{"formula": "Mo", "sg": "Im-3m, no. 229", "case": "Cu-Cl complex formed by replacing two Mo atoms with one Cu and one Cl, 108-site supercell, 2.40 Å apart, on lattice sites 2.73 Å apart, sharing no host neighbours", "xc": "RPBE on rescaled r2SCAN geometries", "remark": "the same calculation in r2SCAN missed its lab check on indium's pairs in Cu and Ag", "binding energy of the complex (positive if association is favoured) [eV]": 0.147}
{"formula": "Ru", "sg": "P6_3/mmc, no. 194", "case": "interstitial H paired with Si substituting for Ru, 96-site supercell, 4.46 Å apart, sharing 1 host neighbour, H beside 6 Ru", "xc": "RPBE on rescaled r2SCAN geometries", "remark": "not checked against measurements", "binding energy of the complex (positive if association is favoured) [eV]": 0.004}
{"formula": "Rh", "sg": "Fm-3m", "case": "F-O pair (F off-centre on a vacant Rh site and interstitial O), 108-site supercell, 2.22 Å apart, sharing no host neighbours, F beside 3 Rh, O beside 3 Rh", "xc": "RPBE on rescaled r2SCAN geometries", "remark": "not checked against measurements; may include binding to the vacancy beside F; the interaction reaches far, so further shells and periodic images may matter", "binding energy of the complex (positive if association is favoured) [eV]": 1.179}
{"formula": "Cu", "sg": "Fm-3m, no. 225", "case": "Ta-S complex formed by replacing two Cu atoms with one Ta and one S, 108-site supercell, 5.06 Å apart, on lattice sites 5.05 Å apart, sharing 1 host neighbour", "xc": "RPBE on rescaled r2SCAN geometries", "remark": "the same calculation in r2SCAN missed its lab check on indium's pairs in Cu and Ag; the interaction reaches far, so further shells and periodic images may matter", "binding energy of the complex (positive if association is favoured) [eV]": 0.156}